Formula  Space group  Method  Volume [Å³/atom]
SrRhCu4  Cmmm, No. 65  r²SCAN  15.8
GdMgAlTe4  I222, No. 23  r²SCAN  32.1